DFT results

Ga2Mg6Sr (P4/mmm) by BLYP -> calculated band-gap energy 0.00 eV
ZnCu2Ni (P4/mmm) by hybrid DFT (HSE06) -> calculated band-gap energy 0.00 eV
Ca2GaSbO6 (C2/m) by hybrid DFT (HSE06) -> calculated band-gap energy 4.10 eV
Sn2Ni2PbO7 (I4/mmm) by hybrid DFT (HSE06) (remark: not the ground state) -> calculated band-gap energy 2.88 eV
AgSbS (Pnma) by hybrid DFT (HSE06) -> calculated band-gap energy 0.85 eV
GaIn3N2As2 (Cm), +1% biaxial strain in (010), no Poisson relaxation by DFT (r2SCAN) -> calculated band-gap energy 0.00 eV
Hf2CN4 (P-3m1), +1% uniaxial strain along [0001] by DD-PBE0 -> calculated band-gap energy 3.55 eV
cubic BaFeO3 (Pm-3m), at 1.5 GPa by sX-LDA -> calculated band-gap energy 0.00 eV
Ru5Al (P-6m2) by HISS+SOC -> calculated band-gap energy 0.00 eV
In2GaAlP3Sb (Cm), +2% biaxial strain in the (001) plane, other dimensions held by DFT (r2SCAN) -> calculated band-gap energy 0.57 eV
Ag3As11 (Cm) by DSH -> calculated band-gap energy 0.90 eV
SrPbS2 (R-3m) by hybrid DFT (HSE06) -> calculated band-gap energy 2.48 eV